DFT results

[DFT-r2SCAN] LiTa3Os4 (I4/mmm): incompressibility = 269 GPa
[DFT-r2SCAN] TiPtB (P-3m1): incompressibility = 216 GPa
[DFT-r2SCAN] ZnC2O4·2H2O (C2/c): incompressibility = 30 GPa
[r2SCAN+rVV10] CuGaSiTe4 (Pc): incompressibility = 39 GPa
[r2SCAN+rVV10] chalcopyrite CuAlS2 (I-42d): incompressibility = 91 GPa; vs measured: bulk modulus 94 GPa (chalcopyrite)
[DFT-r2SCAN] NaAu3Hf2O6 (C2/m): incompressibility = 112 GPa
[DFT-PBEsol] HfMo7N12 (Cm): incompressibility = 239 GPa
[DFT-r2SCAN] Ba3Y2O5Cl2 (I4/mmm): incompressibility = 72 GPa
[DFT-r2SCAN] ErTmAu2 (P21/m): incompressibility = 97 GPa
[DFT-r2SCAN] CaAg2O4 (I41/a): incompressibility = 111 GPa
[DFT-r2SCAN] LiSr2Zn2GaN4 (Cm): incompressibility = 105 GPa
[DFT-r2SCAN] LaAgAl3 (I4mm): incompressibility = 82 GPa
[DFT-r2SCAN] NaSi6N4 (Cc): incompressibility = 138 GPa
[DFT-r2SCAN] Hf13Mo3N16 (P3m1): incompressibility = 280 GPa
[DFT (LDA)] ScHfN (R3m): incompressibility = 154 GPa
[r2SCAN+rVV10] CaMgCu2P2 (P-3m1): incompressibility = 88 GPa